Formula	Symmetry	System	Theory	Remark	m_e* [m0]
monoclinic BrCaO	C2/m	2D form, thickness of 2 layers	r2SCAN+D3(BJ)	doubtful	0.88
monoclinic AlGa3SeTe5	Cm	-	LDA	doubtful: the gap is so narrow that the bands may be inverted	0.15
monoclinic HfO4S4TiZr2	C2	-	r2SCAN	doubtful	0.65
cubic Au3Se4V	P-43m	-	SCAN+rVV10	-	0.54